Formula & Space group & Functional & Bulk modulus [GPa] \\
\hline
Ga$_{2}$AlAsTe$_{2}$S & Cm & MACE-MPA-0 (machine-learned potential) & 33 \\
Pt$_{8}$PdAl$_{2}$ & C2/m & EAM (force field) & 250 \\
ZrTiAg$_{8}$ & C2/m & HSE06 & 99 \\
Zr4CN2O & Cmmm & SevenNet-0 (machine-learned potential) & 216 \\
La$_{2}$Rh$_{2}$In$_{3}$ & C2/m & MACE-MPA-0 (machine-learned potential) & 71 \\
Cs2I3Br & Cm & CAM-B3LYP & 6 \\
RbNaTeBr$_{6}$ & P312 & PBEsol & 9 \\
K$_{3}$Ag$_{3}$Sb$_{2}$ & R$\bar{3}$m & PBEsol & 22 \\